formula	system	method	remark	result
disordered A1 (fcc) phase of Ag₀.₉₁₇Al₀.₀₈₃	-	r2SCAN meta-GGA	-	mean Bader charge of Ag -0.09 e; mean Bader charge of Al 0.98 e
low-density a-InGaZnO₄ (ρ = 5.24 g/cm³)	Zn atom (bonded to 3 O at 1.89 Å), pristine, quenched model 4	r2SCAN with semicore states	such values missed their lab check; a learned potential made the glass	quadrupole coupling C_Q of ⁶⁷Zn 58.3 MHz
a-InGaZnO (In:Ga:Zn = 1:3:6)	Zn atom (bonded to 4 O; 3.87 Å from the defect) at an O vacancy holding two H (charge 0; as two H on metals; the missing O was bonded to 1 Ga and 3 Zn; nearest metals Ga at 1.9 Å, Zn at 2.0 Å, Zn at 2.0 Å, Zn at 2.3 Å and Ga at 3.4 Å)	LAK on r2SCAN geometries	such values missed their lab check; a learned potential made the glass	quadrupole coupling C_Q of ⁶⁷Zn 19.9 MHz
gaseous RhCl(PF3)2	name: chlorobis(trifluorophosphine)rhodium	ωB97M-V//ωB97X-D3(BJ)	-	change in the cation's energy on relaxing from the neutral's geometry -0.47 eV; change in the anion's energy on relaxing from the neutral's geometry -0.75 eV
amorphous In₂O₃	O atom (bonded to 3 In; 3.08 Å from the defect) at an O vacancy holding one H (charge -1; as H on metal; the missing O was bonded to 3 In; nearest metals In at 1.4 Å, In at 1.9 Å, In at 2.3 Å, In at 3.1 Å and In at 3.8 Å)	LAK on r2SCAN geometries	such values missed their lab check; a learned potential made the glass; metals trap two of the electrons, and in HSE06 such forms are almost never as stable as charge +1	quadrupole coupling C_Q of ¹⁷O 3.38 MHz
the gas-phase dissociative electron attachment e⁻ + CFClI → CFI + Cl⁻	-	r2SCAN-D4//ωB97X-D3(BJ)	not checked against measurements	thermochemical threshold energy at 0 K -0.65 eV
a single Ru adatom on Cu(100) under 1.5% of biaxial tension	-	r2SCAN+rVV10	-	energy change on exchange with a surface atom -0.681 eV
clean m-ZrO₂(1̄11)	etch step *Zr + *OH + HCl(g) → *Zr-Cl + H2O(g) (HCl turning OH into H2O; once the site has reacted with 1 HCl), 1.33 nm² surface cell	r2SCAN+rVV10	-	Zr-Cl distance at the transition state (a bond that the reaction forms) 2.92 Å; O-H distance at the transition state (a bond that the reaction forms) 1.91 Å; Cl-H distance at the transition state (a bond that the reaction breaks) 1.31 Å; O-Zr distance at the transition state (a bond that the reaction breaks, shorter of two) 2.20 Å; O-Zr distance at the transition state (a bond that the reaction breaks, longer of two) 2.23 Å; lower bound on the transition state's imaginary frequency 40 cm-1